Simulation summary

Task: estimate the r²SCAN+rVV10 result for As2 S6 Sn1 [R3, rhombohedral].
Answer: bulk modulus 22 GPa

Task: estimate the r2SCAN result for Al1 Ge1 Y1 [Cmcm, orthorhombic].
Answer: bulk modulus 88 GPa

Task: estimate the r2SCAN result for Lu3 Sb2 Se1 [P-3m1, trigonal].
Answer: bulk modulus 73 GPa

Task: estimate the r²SCAN+rVV10 result for nickel monophosphide [Pbca, orthorhombic].
Answer: bulk modulus 169 GPa

Task: estimate the r²SCAN+rVV10 result for S1 Se1 Sn1 [P21/c, monoclinic].
Answer: bulk modulus 14 GPa

Q: What does r2SCAN give for LiPu4Ir3 [Im-3m]?
A: The bulk modulus is 109 GPa.

Task: estimate the r2SCAN result for Nb2 Pd9 Zr1 [I4/mmm, tetragonal].
Answer: bulk modulus 204 GPa

Q: What does r2SCAN give for Ge1 N2 Sc3 [P63/mmc, hexagonal]?
A: The bulk modulus is 150 GPa.

Task: estimate the r2SCAN result for Ba2 Bi4 Cd3 [Cmce, orthorhombic].
Answer: bulk modulus 38 GPa

Task: estimate the r2SCAN result for Ba2 Ga7 Pd1 [P4mm, tetragonal].
Answer: bulk modulus 58 GPa

Task: estimate the r²SCAN+rVV10 result for Mo5 Ta6 Ti1 [Cmmm, orthorhombic].
Answer: bulk modulus 226 GPa

Task: estimate the r²SCAN+rVV10 result for Co3 Pt1 Te8 [C2/m, monoclinic].
Answer: bulk modulus 53 GPa